BaSr2Zn (P4mm) was studied in HSE, where its density of states within about 0.4 eV of the Fermi energy equals 0.879 states/eV per atom.
Te6As3P5 (Pm) was studied in DFT-LDA, where its density of states within about 0.4 eV of the Fermi energy equals 0.228 states/eV per atom.